DFT results

Y_Zr in baddeleyite (zirconium oxide) was studied in r²SCAN (remark: this charge state isn't settled), where its Y–O nearest-neighbour bond length for charge +1 equals 2.17 Å and its distance of the Y atom from the lattice site, charge +1 equals 0.18 Å.